First-principles data

Na3Pa3UN8 [R-3m] by DFT (r2SCAN) -> hole mass (in the ab plane) 1.0 m_e, hole mass (along c) 8.5 m_e
K2BiAuCl6 [P1] by r²SCAN+rVV10 -> hole mass (at 9° from the normal to the ac plane) 1.1 m_e, hole mass (at 9° from c) 4.8 m_e, hole mass (at 5° from a) 9.3 m_e
Na2TlGdO4 [Fmmm] by DFT (r2SCAN) -> hole mass (along a) 2.0 m_e, hole mass (along c) 2.9 m_e
Mn2PtSe6 [C2/m] by r²SCAN+rVV10 -> hole mass (at 26° from c) 0.42 m_e, hole mass (along b) 1.7 m_e, hole mass (at 13° from [101]) 2.0 m_e
Sr2Sb2S5 [P21/c] by r²SCAN+rVV10 -> hole mass (along c) 0.37 m_e, hole mass (along b) 1.2 m_e
C9H9N3O4 [P-1] by r²SCAN+rVV10 -> hole mass (at 6° from [1−10]) 47 m_e
SrHfWO6 [P-31c] by DFT (r2SCAN) -> hole mass (in the ab plane) 3.8 m_e, hole mass (along c) 3.1 m_e
Ca2BiZnO5 [Cmc21] by DFT (r2SCAN) -> hole mass (along c) 4.8 m_e, hole mass (along a) 7.1 m_e, hole mass (along b) 18 m_e
TlCo2O4 [P2/m] by r²SCAN+U -> hole mass (along b) 0.083 m_e, hole mass (at 3° from [10−1]) 0.68 m_e, hole mass (at 22° from [101]) 1.7 m_e
Ba2HOBr [Cmme] by r²SCAN+rVV10 -> hole mass (along c) 1.6 m_e, hole mass (along a) 1.9 m_e
NaCd4P3 [R-3m] by DFT (r2SCAN) -> hole mass (in the ab plane) 0.40 m_e, hole mass (along c) 1.6 m_e
MnSnF4 [C2/c] by r²SCAN+U -> hole mass (along b) 4.6 m_e, hole mass (at 6° from c) 4.7 m_e, hole mass (at 6° from the normal to the bc plane) 20 m_e
IrPTe [P21/c] by DFT (r2SCAN) -> hole mass (along a) 0.26 m_e, hole mass (normal to the ab plane) 0.36 m_e, hole mass (along b) 0.96 m_e
GeBr2F10 [P21/c] by r²SCAN+rVV10 -> hole mass (at 19° from [101]) 8.7 m_e, hole mass (at 4° from [10−1]) 23 m_e
Cs2SnSbH [P21/m] by r²SCAN+rVV10 -> hole mass (at 13° from the normal to the ab plane) 0.38 m_e, hole mass (along b) 0.81 m_e, hole mass (at 13° from a) 3.6 m_e
ammonia borane [Cmc21] by r²SCAN+rVV10 -> hole mass (along b) 1.6 m_e, hole mass (along c) 2.3 m_e, hole mass (along a) 5.0 m_e
Rb2Zn(SeO3)2 [R-3m] by DFT (r2SCAN) -> hole mass (in the ab plane) 5.4 m_e
AlH5 [P2/m] by r²SCAN+rVV10 -> hole mass (along b) 0.29 m_e, hole mass (along a) 2.8 m_e, hole mass (along c) 12 m_e
Na3CrPu2Se6 [C2/m] by DFT (r2SCAN) -> hole mass (at 4° from a) 0.32 m_e, hole mass (along b) 1.2 m_e, hole mass (at 4° from the normal to the ab plane) 4.7 m_e
calcium hexafluorozirconate [Cmme] by DFT (r2SCAN) -> hole mass (along a) 2.1 m_e, hole mass (along c) 3.9 m_e, hole mass (along b) 6.3 m_e
PbTaSbO6 [P-31c] by DFT (r2SCAN) -> hole mass (in the ab plane) 0.89 m_e, hole mass (along c) 0.52 m_e
Cu2CdI3Br [Cm] by r²SCAN+rVV10 -> hole mass (at 9° from [101]) 0.90 m_e, hole mass (along b) 1.8 m_e, hole mass (at 26° from c) 2.4 m_e
Ba(NO3)Cl [Pnma] by DFT (r2SCAN) -> hole mass (along b) 2.1 m_e, hole mass (along a) 15 m_e, hole mass (along c) 28 m_e
tondiite Cu3Mg(OH)6Cl2 by DFT (r2SCAN) -> hole mass (in the ab plane) 12 m_e, hole mass (along c) 16 m_e